DFT results

Ga2InN12Sc8Y (C2/m, monoclinic) | GGA-PBEsol (remark: doubtful: the cell and its end members may not have kept one structure) | formation energy referenced to the Cmmm phases of YSc4GaN6 and InSc4GaN6 -7.872 meV per atom